Computed values

c-Si, $\mathrm{Se_{Si}}$–$\mathrm{Se_{Si}}$ pair, charge +1, spin 1/2, about D3d symmetry, nucleus: Si with 4 Si at 2.35 to 2.36 Å, 4.41 Å from the atom with the most spin, mean of 6 alike
functional: DD-PBE0 on HSE06 geometries
remark: probably depends on the cell's size; sensitive to the k-mesh; the isotropic part lacks core polarization
isotropic ²⁹Si hyperfine coupling a: -7.94 MHz
axial ²⁹Si hyperfine coupling b (A∥ = a + 2b): 0.05 MHz

beta-SiC, $\mathrm{Cr_{Si}}$ center, 3C polytype, charge +1, spin 1/2, about D2d symmetry, nucleus: Si with 4 C at 1.88 to 1.89 Å, 4.36 Å from the atom with the most spin, mean of 4 alike
functional: HSE
remark: the isotropic part lacks core polarization
isotropic ²⁹Si hyperfine coupling a: -0.79 MHz
axial ²⁹Si hyperfine coupling b (A∥ = a + 2b): -0.23 MHz